{"compound": "ordered Ta0.5Nb0.5Ru3", "space_group": "P4/mmm", "system": "+1.6% biaxial strain in the (001) plane, other dimensions held", "method": "LDA", "mean nearest-neighbour distance [angstrom]": 2.724, "shortest Nb–neighbor distance in the first coordination shell [angstrom]": 2.725, "longest Nb–X distance (X = first-shell neighbor) [angstrom]": 2.746}
{"compound": "ordered W0.5Mo0.5N", "space_group": "Imm2", "system": "+1.6% biaxial strain in the (010) plane, other dimensions held", "method": "r2SCAN", "mean nearest-neighbour distance [angstrom]": 2.176, "shortest Mo–neighbor distance in the first coordination shell [angstrom]": 2.178, "longest Mo–X distance (X = first-shell neighbor) [angstrom]": 2.243}
{"compound": "In2SeS", "system": "sheet, +2% biaxial strain in its plane", "method": "PBE", "mean nearest-neighbour distance [angstrom]": 2.631, "distance between the outermost atomic planes [angstrom]": 5.190, "shortest In–neighbor distance in the first coordination shell [angstrom]": 2.588, "longest In–X distance (X = first-shell neighbor) [angstrom]": 2.822}
{"compound": "SnSiO4", "space_group": "Cmmm", "system": "on the lattice of SnGeO4", "method": "PBE", "mean nearest-neighbour distance [angstrom]": 1.915, "mean bond length between the Si site and its 6 nearest neighbours [angstrom]": 1.902}
{"compound": "Cu3Al5", "space_group": "Pm", "system": "+2% uniaxial strain along [100], other dimensions held", "method": "PBE", "mean nearest-neighbour distance [angstrom]": 2.650, "shortest Al–neighbor distance in the first coordination shell [angstrom]": 2.575, "longest Al–X distance (X = first-shell neighbor) [angstrom]": 2.961}
{"compound": "AuGaSSe", "system": "two-dimensional (2D) nanosheet, on the lattice of InGaSSe", "method": "PBEsol", "mean nearest-neighbour distance [angstrom]": 2.437, "distance between the outermost atomic planes [angstrom]": 4.648, "mean bond length between the Au site and its 4 nearest neighbours [angstrom]": 2.470}
{"compound": "W5Co3Pt2", "space_group": "P4/mmm", "system": "on the lattice of Fe5Co3Pt2", "method": "PBE", "mean nearest-neighbour distance [angstrom]": 2.528, "mean first-shell distance at the W site [angstrom]": 2.623}
{"compound": "ordered PbS0.5Se0.5", "space_group": "P4/mmm", "system": "+2.4% biaxial strain in the (001) plane, other dimensions held", "method": "PBE", "mean nearest-neighbour distance [angstrom]": 3.057, "shortest Pb–neighbor distance in the first coordination shell [angstrom]": 3.057, "longest Pb–X distance (X = first-shell neighbor) [angstrom]": 3.133}
{"compound": "PbCdSeTe", "space_group": "R3m", "system": "on the lattice of HgCdSeTe", "method": "PBEsol", "mean nearest-neighbour distance [angstrom]": 2.842, "mean bond length between the Pb site and its 6 nearest neighbours [angstrom]": 3.017}
{"compound": "SnO2", "space_group": "P42/nmc", "method": "PBE", "remark": "doubtful", "mean nearest-neighbour distance [angstrom]": 2.050, "mean bond length between the Sn site and its 4 nearest neighbours [angstrom]": 2.050}
{"compound": "ordered Ga0.6Al0.4P0.6As0.4", "space_group": "R3m", "system": "+3% shear strain between [0001] and [1-100]", "method": "PBEsol", "mean nearest-neighbour distance [angstrom]": 2.381, "shortest Al–neighbor distance in the first coordination shell [angstrom]": 2.367, "longest Al–X distance (X = first-shell neighbor) [angstrom]": 2.432}
{"compound": "SnZnSe2", "system": "sheet, on the lattice of SnZnS2", "method": "r2SCAN", "mean nearest-neighbour distance [angstrom]": 2.511, "distance between the outermost atomic planes [angstrom]": 5.103, "mean bond length between the Se site and its 3 nearest neighbours [angstrom]": 2.511}
{"compound": "C54 TiSi2", "system": "+2.4% uniaxial strain along [010], other dimensions held", "method": "PBE", "mean nearest-neighbour distance [angstrom]": 2.546, "shortest Si–neighbor distance in the first coordination shell [angstrom]": 2.538, "longest Si–X distance (X = first-shell neighbor) [angstrom]": 2.852}
{"compound": "ReMoTe4", "system": "two-dimensional (2D) nanosheet", "method": "PBE", "mean nearest-neighbour distance [angstrom]": 2.705, "distance between the outermost atomic planes [angstrom]": 4.048, "lattice parameter a [angstrom]": 3.441, "b [angstrom]": 6.379, "mean bond length between the Re site and its 8 nearest neighbours [angstrom]": 2.787}
{"compound": "Cs2PtCl6", "space_group": "Fm-3m", "system": "+1.5% uniaxial strain along [001], other dimensions held", "method": "PBE", "mean nearest-neighbour distance [angstrom]": 2.666, "shortest Pt–neighbor distance in the first coordination shell [angstrom]": 2.354, "longest Pt–X distance (X = first-shell neighbor) [angstrom]": 2.354}
{"compound": "ordered Hf0.2Zr0.8N", "space_group": "R-3m", "system": "+3% uniaxial strain along [0001], other dimensions held", "method": "PBE", "mean nearest-neighbour distance [angstrom]": 2.303, "shortest Hf–neighbor distance in the first coordination shell [angstrom]": 2.275, "longest Hf–X distance (X = first-shell neighbor) [angstrom]": 2.275}